Simulation summary

Within HSE, BaCaPF (space group No. 129) is found to have a formation energy of -2.22 eV/atom.
Cs₂PuBr₃Cl₃ (space group No. 1) was studied in PET-OMat-S (machine-learned potential), where its formation energy equals -1.97 eV/atom.
Within PET-MAD-S 1.6 (machine-learned potential), TaNbMo8 (space group P-1) is found to have a formation energy of -0.07 eV/atom.
Within LDA, KSnBrI₂ (space group No. 11) is found to have a formation energy of -1.29 eV/atom.
Within MACE-MPA-0 (machine-learned potential), ordered Ba₀.₈Ca₀.₂Te (space group No. 166) is found to have a formation energy of -1.77 eV/atom.
Mg₄Bi₆O₁₃ (space group No. 38) was studied in GGA-PBEsol, where its formation energy equals -1.66 eV/atom.
Within LDA, V₄Pt (space group No. 166) (remark: doubtful: it includes the strain energy of another functional's geometry) is found to have a formation energy of -0.26 eV/atom.
Li₂MgSnSe₄ (space group No. 82) was studied in r²SCAN, where its formation energy equals -1.10 eV/atom.
Cr₅Ta (space group No. 191) was studied in HSE, where its formation energy equals 1.17 eV/atom.
CaIrRhO₆ (space group No. 149) was studied in GGA-PBEsol, where its formation energy equals -1.30 eV/atom.
Within MS-PBEl, CaNbO₃ (space group No. 161) (remark: doubtful: it includes the strain energy of another functional's geometry) is found to have a formation energy of -2.74 eV/atom.
Within r2SCAN+SOC, Sr3CaCl4Br4 (space group Cm) (remark: doubtful: it includes the strain energy of another functional's geometry) is found to have a formation energy of -2.65 eV/atom.
Within SevenNet-0 (machine-learned potential), BeCdSeTe (space group Cc) is found to have a formation energy of -0.54 eV/atom.
Within r²SCAN, WNbC₂ (space group No. 157) is found to have a formation energy of -0.10 eV/atom.
ordered In₀.₂Al₀.₈N (space group No. 119) was studied in r²SCAN, where its formation energy equals -1.26 eV/atom.
SrCdO₂ (space group No. 166) was studied in r²SCAN, where its formation energy equals -2.10 eV/atom.